PBEsol run on polar orthorhombic ZrO2 (space group 29) with a cation-site Si fraction of 6.25%, clamped to the polar phase's (001) plane at 0% biaxial strain, in its own lowest orientation, one quasi-random Zr30Si2O64 cell (remark: not checked against measurements) finished: E_rel (reference: monoclinic film) = 23.5 meV per formula unit
r2SCAN+rVV10 run on Si-doped antipolar orthorhombic Pbca Hf0.5Zr0.5O2 with 6.25% of the cation sites occupied by Si, clamped to the polar phase's (111) plane at +2% biaxial strain, in its own lowest orientation, one quasi-random Hf15Zr15Si2O64 cell (remark: not checked against measurements) finished: E_rel (reference: monoclinic film) = 38.0 meV per formula unit